Computed values

crystal; symmetry; system; method; remark; theoretical smallest direct gap [eV]
orthorhombic ruthenium diselenide; Pnnm; -1.6% uniaxial strain along [010]; GW (G0W0@PBE); -; 1.186
PtPdSe4; P21/c; -; WC; doubtful: the gap is so narrow that the bands may be crossed or inverted; 0.385
rhombohedral Hf1 Mg2 O6 Si1; R3; -; HSE06@PBE; -; 6.697
monoclinic ordered Ge0.5Si0.5O2; P2_1; +1.5% biaxial strain in the (001) plane, other dimensions held; PBE; -; 3.969